First-principles data

We ran r2SCAN on r2SCAN+rVV10 geometries on a surface Ir atom (bonded to 9 Ir, and to N of the adsorbate; 0.1 Å above the adsorbate-free surface's top heavy atom; one of 2 alike) beside intact adsorbed Sn(NMe2)4 on bare (111)-oriented iridium surface (coverage 0.98 per nm²) (remark: partly dissociated, with a bond stretched by over 18%; at best metastable, as a reacted form is lower) and found that its Bader charge on Ir in the ground state is 0.16 e and its Bader atomic charge q(Ir) in the core-hole final state, hole charge counted is -0.01 e.